derived from AMSET without the carriers' screening of phonons (r²SCAN's bands fitted to HSE06's, with spin-orbit coupling), and from the phonons' Boltzmann equation (r²SCAN) predicts that LiScS2 [R-3m] has a peak figure of merit with electrons at 900 K for the lattice scaled from 300 K of 0.509.
HSE06 gives InPrBa2Te5 [#36] (remark: 4f levels left out) a theoretical band gap of 1.31 eV.
HSE06 predicts that Sc3NSe3 [#62] has a formation energy of -1.88 eV per atom.
r2SCAN predicts that Nb3HfC4 [#12] has a resistivity at 300 K of a square wire 8 nm wide in r2SCAN of 37.9 μΩ cm.
r²SCAN+rVV10 gives BiTi2Zr [#131] a formation energy of -0.20 eV per atom.
r2SCAN predicts that GaScO3 [#62] has a volume of 10.0 Å³ per atom.
r²SCAN with the gap of VASP's G0W0@r²SCAN, with independent particles predicts that RuSrO4 [#88] (gap: G0W0, wavelength: 248, period: 100, width: 30, height: 150) has a film's refractive index n at 248 nm of 2.51 and a film's extinction coefficient k at 248 nm of 1.07.
r²SCAN+rVV10 predicts that MoCa3O6 [#14] has a net magnetic moment of 0.00 μB per atom.
Boltzmann equation in r²SCAN predicts that InCaON [#29] has a share of the lattice thermal conductivity that is tunnelling between modes at 300 K by the Boltzmann equation in r2SCAN of 1.55 %, a ratio of the best direction's lattice thermal conductivity to the worst's at 300 K by the Boltzmann equation in r2SCAN of 1.79, a lattice thermal conductivity in its worst direction at 300 K by the Boltzmann equation in r2SCAN of 11.79 W/(m K), a mean width of the phonons, as a share of their frequency, at 300 K by the Boltzmann equation in r2SCAN of 0.82 % and a mean lattice thermal conductivity in r2SCAN at 300 K of 16.3 W/(m K).
HSE06, on the structure from r²SCAN+U, of the electrons alone, at long wavelengths predicts that V3Fe2CuO12 [#2] has a refractive index in HSE06 of 2.269 and a birefringence in HSE06 of 0.355.
HSE06 predicts that FeMn3S6 [#148] has a theoretical band gap of 0.00 eV.
PBE0 predicts that K2B4O7 [#2] has a theoretical band gap of 7.29 eV.